Computed values

With optPBE-vdW, we obtain for Sn substituting for In (site 4 of 8) in In4TeSe2S (Pm) (1 in 16) (remark: doubtful: the moment doesn't fit the electron count, so bands are partly filled on this k-mesh) a total spin moment per cell of 0.633 μ_B and a largest atomic spin magnetic moment of 0.083 μ_B. With PET-OMat-S+D3(BJ) (machine-learned potential), we obtain for an ultrathin sheet of HgPtCl6 (C2/m, #12) (2 layers) a cleavage energy of 0.26 J m⁻². Calculations on the (110) surface plane of FeCo2Al3 (P4/mmm, #123) (6.0 Å film) with r2SCAN meta-GGA yield a DOS near E_F (about ±0.2 eV) of 0.474 states/eV per atom, a spin polarisation in the vicinity of the Fermi level of -12.91 % and a largest atomic spin magnetic moment of 2.572 μ_B. Calculations on the (100) surface plane of Pt2Ni (I4/mmm, #139) (6.8 Å film) with MACE-MPA-0 (machine-learned potential) yield an E_surf of 2.04 J m⁻². Calculations on ordered Hf0.5Zr1.5Ni2Au (Amm2, #38) with DFT (PBEsol) yield a heat of formation of -0.60 eV/atom. With DFT (PBEsol), we obtain for neutral Sb on the Cu site (site 1 of 11) in Cu11Sb3 (Pm, #6) (28-atom cell) a DOS near E_F (about ±0.4 eV) of 0.247 states/eV per atom. Calculations on HfMo11Ge4 (Cc) (far pair) with DFT-LDA yield a DOS near E_F (about ±0.4 eV) of 0.487 states/eV per atom. With DFT (PBEsol), we obtain for Bi substituting for Ir (site 2 of 2) in FeIr3 (P4/mmm, #123) (1 in 24) (remark: doubtful) a total spin moment per cell of 0.383 μ_B.